## amorphous gallium-zinc oxide (1:2 Ga:Zn), Ga atom (with a share of the trapped electrons; neighbours O at 1.93, 1.96 and 2.01 Å; nearest metal Zn at 2.57 Å; 1.7 Å from the defect) at an O vacancy holding one H (charge -1; as H on metal; the missing O was bonded to 1 Ga and 3 Zn; nearest metals Zn at 1.3 Å, Ga at 1.7 Å, Zn at 2.0 Å, Zn at 2.1 Å and Zn at 3.2 Å)
DFT-r2SCAN results
remark: not checked against measurements; a learned potential made the glass; it may ionize in a larger cell; metals trap two of the electrons, and in HSE06 such forms are almost never as stable as charge +1; without the cell's charged background, about 0.2 eV higher per unit of positive charge; with the core hole its sign may differ
Ga 1s binding energy shift in the initial-state approximation, relative to the Ga mean in the pristine film: -0.18 eV
Ga 1s BE shift (initial state only, same atom, defective minus pristine): -0.33 eV

## amorphous indium-gallium oxide (1:2 In:Ga), Ga atom (neighbours O at 1.91, 1.97, 2.04, 2.09 and 2.34 Å; H at 1.65 Å; nearest metal Ga at 3.04 Å; 1.65 Å from the defect) at interstitial H (charge -1; as H on metal; nearest metals Ga at 1.7 Å, Ga at 1.9 Å, In at 3.3 Å, Ga at 3.4 Å and Ga at 3.4 Å)
DFT-r2SCAN results
remark: not checked against measurements; a learned potential made the glass; usually not the lowest form at this charge; without the cell's charged background, about 0.2 eV higher per unit of positive charge; with the core hole its sign may differ
Ga 1s binding energy shift in the initial-state approximation, relative to the Ga mean in the pristine film: -0.10 eV
Ga 1s BE shift (initial state only, same atom, defective minus pristine): -0.02 eV